First-principles data

## monoclinic ordered TiSi0.5Ge0.5 (P2/m, no. 10), uniaxial strain ∥ [100]: -3.6%, transverse dimensions constant
PET-OMat-S (machine-learned potential) results
energy relative to the unstrained cell: 11.82 meV/atom
uniaxial stress, positive in tension: -7.252 GPa

## rhombohedral CHf5N4 (R-3m, no. 166), uniaxially strained by +2% along [0001]
SevenNet-l3i5 (machine-learned potential) results
energy relative to the unstrained cell: 4.185 meV/atom
uniaxial stress, positive in tension: 5.684 GPa

## Y2Sc2AlInN6 (P2/m), -1.5% biaxial strain in the (001) plane
PET-OMAD-S+D3(BJ) (machine-learned potential) results
energy relative to the unstrained cell: 7.267 meV/atom
mean in-plane stress, positive in tension: -6.725 GPa

## orthorhombic strontium zirconium trioxide (SrZrO3) (Cmcm, no. 63), (001) in-plane biaxial strain of -2.25%
rigid-ion Morse (force field) results
energy relative to the unstrained cell: 15.05 meV/atom
mean in-plane stress, positive in tension: -7.948 GPa

## tetragonal ordered Sc0.5Al0.5N (P4/mmm, no. 123), (100) in-plane biaxial strain of +1.2%
revPBE results
energy relative to the unstrained cell: 4.507 meV/atom
mean in-plane stress, positive in tension: 5.762 GPa

## trigonal ordered Mg0.25Zn0.75O (P3m1, no. 156), (11-20) in-plane biaxial strain of -2.4%
rigid-ion Morse (force field) results
energy relative to the unstrained cell: 5.202 meV/atom
mean in-plane stress, positive in tension: -2.671 GPa

## monoclinic Ag4Au3In5 (Cm, no. 8), (010) in-plane biaxial strain of -2.25%
DFT-PBEsol results
remark: doubtful
energy relative to the unstrained cell: 9.309 meV/atom

## Mg2SSe (P-4m2), -1.6% uniaxial strain along [001]
r2SCAN+D3(BJ) results
energy relative to the unstrained cell: 0.522 meV/atom
uniaxial stress, positive in tension: -0.418 GPa

## monoclinic AuCu5Sn6 (C2/m, no. 12), (010) in-plane biaxial strain of -1.5%
PET-OMat-S (machine-learned potential) results
energy relative to the unstrained cell: 2.290 meV/atom
mean in-plane stress, positive in tension: -1.212 GPa

## trigonal AlCoNi (P3m1, no. 156), (10-10) in-plane biaxial strain of -2.25%
EAM (force field) results
energy relative to the unstrained cell: 10.76 meV/atom
mean in-plane stress, positive in tension: -6.709 GPa

## HgCdSTe (R3m), +1.5% biaxial strain in the (10-10) plane
DFT (LDA) results
energy relative to the unstrained cell: 2.535 meV/atom
mean in-plane stress, positive in tension: 0.991 GPa

## MgGa2GeN4 (Pmm2), -2% biaxial strain in the (001) plane
PET-MAD-S 1.6 (machine-learned potential) results
energy relative to the unstrained cell: 7.071 meV/atom
mean in-plane stress, positive in tension: -5.007 GPa

## rock salt silver monoiodide, (001) in-plane biaxial strain of +0.8%
PBE+D3 results
energy relative to the unstrained cell: 0.861 meV/atom
mean in-plane stress, positive in tension: 0.573 GPa

## α-elemental tin (Fd-3m, no. 227), (001) in-plane biaxial strain of +0.5%
GFN1-xTB (tight binding) results
energy relative to the unstrained cell: 0.343 meV/atom
mean in-plane stress, positive in tension: 0.292 GPa

## B2 AlPd (Pm-3m, no. 221), uniaxially strained by +0.8% along [110]
PET-OMAD-S (machine-learned potential) results
energy relative to the unstrained cell: 0.398 meV/atom
uniaxial stress, positive in tension: 1.165 GPa

## orthorhombic ordered TiNb0.5Ta0.5Si2 (Pmmm, no. 47), (010) in-plane biaxial strain of -1.6%
DFT-PBE results
energy relative to the unstrained cell: 9.808 meV/atom
mean in-plane stress, positive in tension: -6.259 GPa

## trigonal LuO3Y (P3m1, no. 156), uniaxial strain ∥ [0001]: +2.4%, transverse dimensions constant
AM05 results
energy relative to the unstrained cell: 3.922 meV/atom
uniaxial stress, positive in tension: 4.242 GPa

## monoclinic CdMg3O6Zn2 (Cm, no. 8), (001) biaxial strain, ε∥ = +2.4%, ε⊥ = 0
PBEsol+D3 results
energy relative to the unstrained cell: 12.05 meV/atom
mean in-plane stress, positive in tension: 6.136 GPa

## rhombohedral Hg2S6SeZn5 (R3m, no. 160), (0001) in-plane biaxial strain of -0.75%
Stillinger-Weber (force field) results
energy relative to the unstrained cell: 0.865 meV/atom
mean in-plane stress, positive in tension: -0.837 GPa

## monoclinic ordered SnGe0.5Si1.5N4 (Pm, no. 6), (001) in-plane biaxial strain of -3%
DFT-PBEsol results
energy relative to the unstrained cell: 18.77 meV/atom
mean in-plane stress, positive in tension: -8.250 GPa

## 2H-MoTe2 (P63/mmc), +1.5% uniaxial strain along [11-20]
rev-vdW-DF2 results
energy relative to the unstrained cell: 1.879 meV/atom
uniaxial stress, positive in tension: 1.576 GPa

## B3 aluminum monophosphide, uniaxially strained by -1.5% along [001]
DFT-PBE results
energy relative to the unstrained cell: 1.249 meV/atom
uniaxial stress, positive in tension: -1.238 GPa

## 2H-gallium monoarsenide, (0001) in-plane biaxial strain of +1.5%
PET-OMAD-S (machine-learned potential) results
energy relative to the unstrained cell: 4.756 meV/atom
mean in-plane stress, positive in tension: 2.164 GPa

## GeCSi6 (R3), -3% biaxial strain in the (0001) plane
PET-OMat-S (machine-learned potential) results
energy relative to the unstrained cell: 14.70 meV/atom
mean in-plane stress, positive in tension: -4.064 GPa

## TiRuV4W2O20 (Pm), -1.2% uniaxial strain along [001]
DFT-PBE results
energy relative to the unstrained cell: 0.665 meV/atom
uniaxial stress, positive in tension: -1.146 GPa

## monoclinic ordered WSe1.75Te0.25 (Pm, no. 6), (001) in-plane biaxial strain of +0.8%
PET-OMat-S+D3(BJ) (machine-learned potential) results
energy relative to the unstrained cell: 1.664 meV/atom
mean in-plane stress, positive in tension: 1.605 GPa

## FeB-type MnB (Pnma), +4.5% biaxial strain in the (001) plane
SevenNet-0 (machine-learned potential) results
energy relative to the unstrained cell: 29.18 meV/atom
mean in-plane stress, positive in tension: 12.84 GPa

## trigonal AlGaInP3 (P3m1, no. 156), (0001) in-plane biaxial strain of +2%
DFT-PBE results
remark: doubtful: it includes the strain energy of another functional's geometry
energy relative to the unstrained cell: -0.881 meV/atom

## trigonal ordered In0.25Ga0.75Se (P3m1, no. 156), uniaxially strained by -0.75% along [11-20]
PBE+D3(BJ) results
energy relative to the unstrained cell: 0.370 meV/atom
uniaxial stress, positive in tension: -0.577 GPa

## tetragonal ordered Sn0.5Ge0.25Si0.25 (P-4m2, no. 115), uniaxially strained by +1% along [110]
GFN1-xTB (tight binding) results
energy relative to the unstrained cell: 0.366 meV/atom
uniaxial stress, positive in tension: 0.441 GPa

## L10 AuAg (P4/mmm), -0.5% biaxial strain in the (100) plane
SevenNet-l3i5 (machine-learned potential) results
energy relative to the unstrained cell: 0.270 meV/atom
mean in-plane stress, positive in tension: -0.473 GPa

## beta-trisilicon tetranitride, (0001) biaxial strain, ε∥ = +2.4%, ε⊥ = 0
DFT-PBEsol results
energy relative to the unstrained cell: 21.31 meV/atom
mean in-plane stress, positive in tension: 13.19 GPa